[rVV10] Ta2W2S7Te (P3m1), Al dopant on a W site (AlW) (next to 3 S and 3 Te), 1 of 8 replaced: density of states within about 0.4 eV of the Fermi level = 0.448 states/eV per atom
[PBEsol] Zr2Pd2Ag2InAl (P-4m2), neutral missing In atom (VIn), 32-site supercell: density of states within about 0.4 eV of the Fermi level = 0.498 states/eV per atom
[HSE06] La4InSnGe4 (P4/m): density of states within about 0.4 eV of the Fermi level = 0.339 states/eV per atom
[LDA] Fe4RuSi7 (I4/mmm), close pair: density of states within about 0.4 eV of the Fermi level = 0.508 states/eV per atom